DFT results

A-type Y2O3 in P-3m1 by DFT-LDA (remark: doubtful: it includes the strain energy of another functional's geometry) → ΔH_f -3.88 eV atom⁻¹; vs experimental value: Y2O3 (Ia-3): formation enthalpy -1900 kJ/mol (298 K)
ordered ZnS0.5Se0.5 in Pmc21 by MACE-MPA-0 (machine-learned potential) → ΔH_f -0.76 eV atom⁻¹
ordered Mg0.6Zn0.4O in Immm by r2SCAN meta-GGA → ΔH_f -2.40 eV atom⁻¹
Cd8S4TeSe3 in P3m1 by PET-OMAD-S (machine-learned potential) → ΔH_f -0.56 eV atom⁻¹